Computed values

r2SCAN+rVV10 predicts that K5AuO2Se (space group P4/mmm) has a volume of 27.6 Å³ per atom.